Relaxed structures from a DFT study of perovskite SrTiO3 with 4 Ca for Sr in 8 formula units; one quasi-random cell, (111) film at -2% biaxial strain

They can include metastable forms, forms that only their symmetry keeps from distorting, and reference structures, such as a clean host or a free molecule. Many lattices were held, and may come from another functional. Learned potentials proposed many of the starting structures, and made any amorphous part.

A crystal, started in the perovskite structure (4 Ca, 24 O, 4 Sr and 8 Ti atoms), loosely relaxed in PBEsol while clamped as a (111) film:
40
Lattice="7.6859 0.0632 0.0662 0.1143 7.6348 0.0662 0.1143 0.0632 7.6377" pbc="T T T"
O 5.573 2.186 0.085
Ca 7.392 3.861 0.103
O 5.632 5.521 0.113
O 2.347 5.806 0.069
Sr 0.236 7.616 0.074
Sr 4.051 7.646 0.116
O 0.132 2.184 1.686
O 0.19 5.458 1.719
O 6.185 7.689 1.841
Ti 1.961 1.96 1.906
O 2.46 3.84 1.918
Ti 2.027 5.68 1.949
O 1.818 0.031 2
Ti 5.764 1.932 2.011
Ti 5.82 5.779 2.055
O 5.67 3.874 2.236
O 3.966 1.687 2.259
O 4.023 6.04 2.271
O 6.182 1.862 3.899
O 1.875 2.073 3.858
Ca 3.862 3.798 3.861
Sr 7.713 3.893 3.917
O 1.942 5.649 3.891
O 6.227 5.95 3.931
Sr 0.21 7.637 3.895
Ca 3.719 7.667 3.919
O 4.017 1.695 5.5
O 5.679 3.906 5.61
O 4.074 6.092 5.583
O 1.846 0.062 5.66
Ti 2.015 1.989 5.778
Ti 5.818 1.965 5.76
O 2.517 3.872 5.827
Ti 2.077 5.711 5.816
Ti 5.869 5.821 5.796
O 0.189 2.235 6.015
O 0.245 5.489 6.029
O 6.262 7.724 6.077
O 2.413 1.937 7.672
Ca 3.988 3.905 7.663

A crystal, started in the perovskite structure (4 Ca, 24 O, 4 Sr and 8 Ti atoms), relaxed in PBEsol while clamped as a (111) film:
40
Lattice="7.6436 0.0893 0.0607 0.0721 7.6609 0.0607 0.0721 0.0893 7.6322" pbc="T T T"
Ca 0.095 3.78 0.043
Sr 3.862 0.129 0.071
O 2.284 2.193 0.09
O 5.453 2.203 0.121
Ca 3.888 3.984 0.074
O 1.744 5.452 0.114
O 6.089 5.519 0.147
Sr 0.099 7.568 0.123
O 0.067 2.09 1.684
O 3.927 5.837 1.704
O 1.955 7.693 1.838
O 5.921 7.736 1.888
Ti 1.987 1.938 1.959
Ti 5.773 1.99 1.995
Ti 2.038 5.723 2.006
Ti 5.814 5.777 2.039
O 0.108 5.665 2.245
O 3.889 1.837 2.348
O 2.158 3.858 2.283
O 5.668 3.902 2.303
Ca 3.869 0.093 3.887
O 1.71 1.767 3.906
O 6.103 1.846 3.939
Sr 0.085 3.748 3.883
Ca 3.922 3.84 3.906
O 2.352 6.032 3.93
Sr 0.136 7.566 3.909
O 5.563 6.067 3.963
O 3.924 1.801 5.502
O 2.246 3.895 5.58
O 5.629 3.94 5.62
O 0.147 5.63 5.578
Ti 2.013 1.964 5.772
Ti 5.82 2.022 5.806
Ti 2.076 5.774 5.808
Ti 5.844 5.832 5.849
O 0.105 2.175 6.089
O 1.955 7.729 6.054
O 6.032 7.774 6.086
O 3.967 5.953 6.183

A crystal, started in the perovskite structure (4 Ca, 24 O, 4 Sr and 8 Ti atoms), relaxed in r2SCAN+rVV10 while clamped as a (111) film:
40
Lattice="7.6526 0.0883 0.0608 0.0722 7.6687 0.0608 0.0722 0.0883 7.6412" pbc="T T T"
Sr 3.866 0.126 0.075
O 2.271 2.185 0.083
O 5.473 2.186 0.114
Ca 0.096 3.788 0.055
Ca 3.899 3.983 0.107
O 1.756 5.463 0.108
O 6.08 5.53 0.141
Sr 0.098 7.593 0.118
O 0.066 2.091 1.695
O 3.93 5.85 1.717
O 1.944 7.695 1.839
O 5.937 7.735 1.896
Ti 1.994 1.943 1.977
Ti 5.784 1.994 2.014
Ti 2.044 5.741 2.018
Ti 5.822 5.794 2.053
O 0.106 5.653 2.232
O 3.892 1.817 2.327
O 2.174 3.859 2.262
O 5.657 3.9 2.272
O 1.724 1.77 3.904
O 6.093 1.851 3.936
Sr 0.089 3.758 3.892
Ca 3.932 3.875 3.919
O 2.346 6.021 3.929
Sr 0.138 7.582 3.917
O 5.571 6.043 3.962
Ca 3.952 7.757 3.971
O 3.927 1.812 5.513
O 2.233 3.897 5.582
O 5.643 3.938 5.631
O 0.144 5.638 5.592
Ti 2.025 1.98 5.789
Ti 5.825 2.037 5.826
Ti 2.079 5.785 5.832
Ti 5.859 5.841 5.873
O 1.964 7.733 6.043
O 0.104 2.165 6.082
O 6.026 7.775 6.069
O 3.97 5.945 6.171

A crystal, started in the perovskite structure (4 Ca, 24 O, 4 Sr and 8 Ti atoms), relaxed in LDA while clamped as a (111) film:
40
Lattice="7.5696 0.0999 0.0606 0.0773 7.5922 0.0606 0.0773 0.0999 7.5528" pbc="T T T"
Sr 3.826 0.144 0.075
O 2.269 2.189 0.079
O 5.386 2.19 0.112
Ca 0.11 3.745 0.054
Ca 3.86 3.963 0.106
O 1.719 5.395 0.106
O 6.048 5.467 0.139
Sr 0.104 7.502 0.12
O 0.066 2.074 1.653
O 3.894 5.793 1.658
O 1.933 7.624 1.802
O 5.873 7.672 1.857
Ti 1.975 1.928 1.958
Ti 5.727 1.986 1.992
Ti 2.031 5.689 1.998
Ti 5.764 5.747 2.032
O 0.112 5.608 2.227
O 3.851 1.811 2.327
O 2.152 3.826 2.256
O 5.6 3.874 2.269
Sr 0.091 3.717 3.847
Ca 3.839 0.109 3.872
O 1.683 1.748 3.858
O 6.054 1.838 3.89
Ca 3.893 3.832 3.872
O 2.356 5.99 3.881
O 5.498 6.021 3.915
Sr 0.145 7.5 3.874
O 3.889 1.806 5.428
O 2.216 3.87 5.495
O 5.58 3.92 5.543
O 0.152 5.589 5.503
Ti 2.009 1.973 5.727
Ti 5.77 2.035 5.764
Ti 2.069 5.739 5.765
Ti 5.806 5.799 5.807
O 0.106 2.161 6.034
O 1.951 7.669 5.985
O 5.974 7.718 6.014
O 3.936 5.904 6.133
